Calculated properties

Ba2BiH (P4/nmm) by HSE06 hybrid DFT → calculated smallest direct gap 1.158 eV, shear modulus (VRH average) 20.68 GPa, VRH Young's modulus 50.29 GPa, second-order elastic constant C$_{11}$ 55.96 GPa, second-order elastic constant C$_{12}$ 17.62 GPa, second-order elastic constant C$_{13}$ 11.32 GPa